Calculated properties

Within scalar-relativistic r2SCAN, a free pair of neutral hydrogen and silver atoms (lowest electronic state found, classical scattering, repulsive part of the potential, H projectile on a stationary Ag target, lab-frame energy) (remark: not checked against measurements) is found to have a nuclear stopping cross section (at 101 eV) of 1.90 eV Å², a nuclear stopping cross section (at 303 eV) of 2.85 eV Å², a nuclear stopping cross section (at 1009 eV) of 3.48 eV Å² and a nuclear stopping cross section (at 3028 eV) of 3.33 eV Å².
a free pair of neutral palladium and hafnium atoms (lowest electronic state found, classical scattering, repulsive part of the potential, Pd projectile on a stationary Hf target, lab-frame energy) was studied in scalar-relativistic r2SCAN (remark: not checked against measurements), where its nuclear stopping cross section (at 160 eV) equals 359 eV Å², its nuclear stopping cross section (at 479 eV) equals 724 eV Å², its nuclear stopping cross section (at 1596 eV) equals 1440 eV Å² and its nuclear stopping cross section (at 4789 eV) equals 2450 eV Å².
a free pair of neutral calcium and iridium atoms (lowest electronic state found, classical scattering, repulsive part of the potential, Ca projectile on a stationary Ir target, lab-frame energy) was studied in scalar-relativistic r2SCAN (remark: not checked against measurements), where its nuclear stopping cross section (at 121 eV) equals 141 eV Å², its nuclear stopping cross section (at 363 eV) equals 274 eV Å², its nuclear stopping cross section (at 1209 eV) equals 518 eV Å² and its nuclear stopping cross section (at 3626 eV) equals 819 eV Å².
Within scalar-relativistic r2SCAN, a free pair of neutral chlorine and zinc atoms (lowest electronic state found, classical scattering, repulsive part of the potential, Zn projectile on a stationary Cl target, lab-frame energy) (remark: not checked against measurements) is found to have a nuclear stopping cross section (at 284 eV) of 412 eV Å², a nuclear stopping cross section (at 853 eV) of 727 eV Å², a nuclear stopping cross section (at 2844 eV) of 1280 eV Å² and a nuclear stopping cross section (at 8533 eV) of 1830 eV Å².